Computed values

CH3OH adsorbed on Ru(0001) precovered with 1.9 (Cp) per nm², 1.59 nm² cell | rev-vdW-DF2 | shortest adsorbate-to-substrate O–Ru bond distance: 2.30 Å | internal C-H bond length of the adsorbate: 1.10 Å | internal C-O bond length of the adsorbate: 1.44 Å | internal O-H bond length of the adsorbate: 0.98 Å